Calculated properties

Calculations on H-covered rutile SnO₂(110) at 14.0 H/nm², starting from the bare surface (surface area of 1.29 nm² per cell) with RPBE//r2SCAN+rVV10 (remark: a rebuilt layer, which a real surface needn't reach; electrons probably enter the slab's conduction band, so it's sensitive to the cell and method; sensitive to the slab's thickness) yield a ΔV_vac relative to the unmodified surface, referenced to the bulk-like potential in the slab interior of -1.96 eV.

Calculations on the clean GaAs(110) surface after uptake of 4.4 O atoms/nm² (surface area of 1.35 nm² per cell) with HSE06//r2SCAN+rVV10 (remark: a rebuilt layer, which a real surface needn't reach; r2SCAN+rVV10 missed its lab check on level shifts) yield a ΔV_vac relative to the unmodified surface, referenced to the bulk-like potential in the slab interior of 0.06 eV.

With rev-vdW-DF2//r2SCAN+rVV10, we obtain for originally unterminated anatase TiO₂(001) in which 5.5 oxygen atoms per nm² have each been exchanged for 2 bromine (surface area of 1.28 nm² per cell) (remark: a rebuilt layer, which a real surface needn't reach; the starting surface has a lower form) a ΔV_vac relative to the unmodified surface, referenced to the bulk-like potential in the slab interior of 1.36 eV.

Calculations on HF-covered 4H-SiC(112̄0) (7.5 HF per nm², starting from the bare surface) (surface area of 1.07 nm² per cell) with HSE06//r2SCAN+rVV10 (remark: r2SCAN+rVV10 missed its lab check on level shifts) yield a ΔV_vac relative to the unmodified surface, referenced to the bulk-like potential in the slab interior of 0.52 eV.

With HSE06//r2SCAN+rVV10, we obtain for a rearranged form of bare β-Si3N4(0001), after adsorbing 9.3 H per nm² (1.50 nm² cell) (remark: a rebuilt layer, which a real surface needn't reach) a ΔV_vac relative to the unmodified surface, referenced to the bulk-like potential in the slab interior of -1.18 eV.

Calculations on Br-substituted α-Al₂O₃(11̄02) (initially bare, 6.6 O replaced per nm², 2 Br per replaced O) (surface area of 1.22 nm² per cell) with rev-vdW-DF2//r2SCAN+rVV10 (remark: a rebuilt layer, which a real surface needn't reach) yield a ΔV_vac relative to the unmodified surface, referenced to the bulk-like potential in the slab interior of 1.62 eV.

Calculations on AlN(10-10), with one OH on each top Al and one H on each top N, after replacing 1.1 OH per nm² by Br (0.93 nm² cell) with RPBE//r2SCAN+rVV10 (remark: the starting surface has a lower form) yield a ΔV_vac relative to the unmodified surface, referenced to the bulk-like potential in the slab interior of 0.35 eV.

With HSE06//r2SCAN+rVV10, we obtain for amorphous Si2N2O with 1.7 NH2, 3.4 OH and 3.4 NH per nm², after adsorbing 0.8 HF per nm² (1.18 nm² cell) (remark: a rebuilt layer, which a real surface needn't reach; one patch of a glass that a learned potential made; the starting surface has a lower form) a ΔV_vac relative to the unmodified surface, referenced to the bulk-like potential in the slab interior of 0.12 eV.

Calculations on initially bare bixbyite In2O3(111), after adsorbing 6.8 HCl per nm² (1.78 nm² cell) with rev-vdW-DF2//r2SCAN+rVV10 (remark: a rebuilt layer, which a real surface needn't reach) yield a ΔV_vac relative to the unmodified surface, referenced to the bulk-like potential in the slab interior of 1.45 eV.

Calculations on initially bare Si(111), with adatoms and rest atoms (2×2), after adsorbing 15.6 F per nm² (1.53 nm² cell) with r2SCAN+rVV10 (remark: a rebuilt layer, which a real surface needn't reach; this method missed its lab check on level shifts) yield a ΔV_vac relative to the unmodified surface, referenced to the bulk-like potential in the slab interior of 1.20 eV.

With r2SCAN+rVV10, we obtain for Ge(110) with 1 ML on-top H (one per top Ge) and 8.8 O/nm² adsorbed (surface area of 1.36 nm² per cell) (remark: this method missed its lab check on level shifts) a ΔV_vac relative to the unmodified surface, referenced to the bulk-like potential in the slab interior of 1.46 eV.

Calculations on initially bare diamond(100), with symmetric dimers (2×1), after adsorbing 4.0 HF per nm² (1.01 nm² cell) with RPBE//r2SCAN+rVV10 (remark: r2SCAN+rVV10 missed its lab check on level shifts; r2SCAN+rVV10's magnetism here may be an artefact) yield a ΔV_vac relative to the unmodified surface, referenced to the bulk-like potential in the slab interior of -0.26 eV.

Calculations on the clean InP(110) surface after uptake of 2.7 F atoms/nm² (surface area of 1.47 nm² per cell) with r2SCAN+rVV10 (remark: a rebuilt layer, which a real surface needn't reach; this method missed its lab check on level shifts) yield a ΔV_vac relative to the unmodified surface, referenced to the bulk-like potential in the slab interior of 1.05 eV.

With r2SCAN+rVV10, we obtain for Si₀.₅Ge₀.₅(100) p(2×2) buckled-dimer surface with 9.8 Br atoms nm⁻² adsorbed on the initially clean surface (surface area of 1.23 nm² per cell) (remark: a rebuilt layer, which a real surface needn't reach; one random arrangement of the alloy; this method missed its lab check on level shifts) a ΔV_vac relative to the unmodified surface, referenced to the bulk-like potential in the slab interior of 0.38 eV.

Calculations on the clean GaN(101̄0) surface after uptake of 8.1 F atoms/nm² (surface area of 0.99 nm² per cell) with RPBE//r2SCAN+rVV10 (remark: a rebuilt layer, which a real surface needn't reach) yield a ΔV_vac relative to the unmodified surface, referenced to the bulk-like potential in the slab interior of 1.74 eV.

With RPBE//r2SCAN+rVV10, we obtain for a rearranged form of hydroxylated tetragonal SrTiO3(001), SrO-ended, with OH that bridge two Sr and lattice OH, after replacing 3.3 OH per nm² by Br (1.21 nm² cell) a ΔV_vac relative to the unmodified surface, referenced to the bulk-like potential in the slab interior of 2.78 eV.

With RPBE//r2SCAN+rVV10, we obtain for initially bare α-MoO3(010), after replacing 3.1 O per nm² by S (surface area of 1.29 nm² per cell) (remark: the slab may be too thin) a ΔV_vac relative to the unmodified surface, referenced to the bulk-like potential in the slab interior of -0.56 eV.

With RPBE//r2SCAN+rVV10, we obtain for a rearranged form of hydroxylated hexagonal La2O3(0001), with OH, after adsorbing 3.3 HCl per nm² (1.20 nm² cell) (remark: a rebuilt layer, which a real surface needn't reach) a ΔV_vac relative to the unmodified surface, referenced to the bulk-like potential in the slab interior of 1.58 eV.

With rev-vdW-DF2//r2SCAN+rVV10, we obtain for initially clean monoclinic WO₃(001) with 0.9 HCl per nm² adsorbed (surface area of 1.08 nm² per cell) a ΔV_vac relative to the unmodified surface, referenced to the bulk-like potential in the slab interior of 0.17 eV.

Calculations on hydroxylated MgO(111), with 13.1 bridging OH per nm², after replacing 1.1 OH per nm² by Br (0.92 nm² cell) with r2SCAN+rVV10 yield a ΔV_vac relative to the unmodified surface, referenced to the bulk-like potential in the slab interior of 1.37 eV.

With rev-vdW-DF2//r2SCAN+rVV10, we obtain for hydroxylated (1̄11)-oriented monoclinic ZrO₂ with 4.5 bridging OH nm⁻², plus 3.0 adsorbed HCl nm⁻² (surface area of 1.33 nm² per cell) (remark: a rebuilt layer, which a real surface needn't reach) a ΔV_vac relative to the unmodified surface, referenced to the bulk-like potential in the slab interior of 0.95 eV.

With RPBE//r2SCAN+rVV10, we obtain for α-quartz SiO2(10-10) with 7.6 vicinal silanols per nm², after adsorbing 4.6 HF per nm² (surface area of 1.31 nm² per cell) a ΔV_vac relative to the unmodified surface, referenced to the bulk-like potential in the slab interior of 0.22 eV.

Calculations on a rearranged form of fluorinated monoclinic HfO2(-111), with F, after adsorbing 0.8 HF per nm² (1.31 nm² cell) with r2SCAN+rVV10 (remark: a rebuilt layer, which a real surface needn't reach) yield a ΔV_vac relative to the unmodified surface, referenced to the bulk-like potential in the slab interior of -0.36 eV.